DFT results

compound; case; functional; remark; In 3d core-level binding energy shift relative to the In average in the defect-free film [eV]
amorphous InGaZnO4 of low density (5.53 g/cm³); "In atom (neighbours O at 2.14, 2.14, 2.19, 2.31 and 2.38 Å; H at 1.81 Å; nearest metal Zn at 3.17 Å; 1.81 Å from the defect) at interstitial H (charge -1; as H on metal; nearest metals In at 1.8 Å, In at 2.0 Å, In at 3.3 Å, Zn at 3.4 Å and Ga at 3.4 Å)"; r2SCAN ΔSCF; "not checked against measurements; a learned potential made the glass; usually not the lowest form at this charge; without the cell's charged background, about 0.2 eV higher per unit of positive charge"; -0.12